According to a mean-field microkinetic model on optB88-vdW//rev-vdW-DF2 (worse than guessing on published processes), two-step (AB) thermal ALD of Ru on single-crystal Ru(0001), A = Ru₃(CO)₁₂, B = H₂ (doses: 10 Pa for 2 s then 100 Pa for 10 s, with 5 s purges) (remark: this model missed its lab check; the model has no sink for the precursor's carbon, so any that stays limits growth; unlimited, CVD-like growth from an endless supply of gas, with solid C favoured) has a net Ru growth per cycle at 200 °C of 3200 atoms/nm², a net Ru growth per cycle at 300 °C of 250000 atoms/nm² and a net Ru growth per cycle at 400 °C of 140000 atoms/nm².